Q: What does PBEsol give for Y2Sc2BiS3 in Cmmm, orthorhombic?
A: The elastic Debye temperature is 334.3 K.

Task: estimate the r2SCAN result for Be2Zn2STe3 in R3m.
Answer: elastic Debye temperature 304.5 K

Q: What does r2SCAN give for Ru2Ta2C3 in C2/m, monoclinic (at the lattice parameters of Cr2Ta2C3)?
A: The elastic Debye temperature is 500.3 K.

Q: What does r2SCAN give for Ba3HfZr2Sb6 in C2/m, monoclinic?
A: The elastic Debye temperature is 221.4 K.